Calculated properties

Crystal, Space group, Case, Functional, Result, experiment
alpha-Cr2O3, -, "+1% biaxial strain parallel to (11-20), zero out-of-plane strain", PBEsol, maximum spin magnetic moment on a single atom 2.554 Bohr magnetons; strain energy 2.644 meV atom⁻¹; average in-plane stress (tensile positive) 5.049 GPa, "unstrained Cr2O3 (corundum, R-3c): ordered moment = 2.76 μB (for Cr, extrapolated to 0 K)"
La3CeO4 (lanthanum cerium oxide), Amm2, P = 15 GPa, r²SCAN, maximum spin magnetic moment on a single atom 0.866 Bohr magnetons, -
FeCoSi (iron cobalt silicide), P-3m1, ε_biax = +1.2% in the (0001) plane, PBE, maximum spin magnetic moment on a single atom 2.714 Bohr magnetons; average in-plane stress (tensile positive) 5.235 GPa, -
Ca2LaRuO6 (calcium lanthanum ruthenium oxide), R-3, -, LDA, maximum spin magnetic moment on a single atom 1.718 Bohr magnetons, -
Li2MnF6 (lithium manganese fluoride), P-31c, -, r²SCAN, maximum spin magnetic moment on a single atom 2.778 Bohr magnetons, -
MoSn2Se6, C2/m, -, HSE06, maximum spin magnetic moment on a single atom 1.661 Bohr magnetons, -
MnZnSeS, P3m1, "+1.6% biaxial strain parallel to (0001), zero out-of-plane strain", PBE, maximum spin magnetic moment on a single atom 4.273 Bohr magnetons; strain energy 4.129 meV atom⁻¹; average in-plane stress (tensile positive) 1.981 GPa, -
TlNiSnO4 (thallium nickel tin oxide), P-3m1, -, PBE+U, maximum spin magnetic moment on a single atom 1.790 Bohr magnetons, -